Calculated properties

GGA-PBEsol gives monoclinic Ge1 Hf1 Mg2 O6 in Cm (remark: doubtful: the cell and its end members may not have kept one structure) a formation energy referenced to the C2/m phases of MgGeO<sub>3</sub> and MgHfO<sub>3</sub> of 40.33 meV/atom.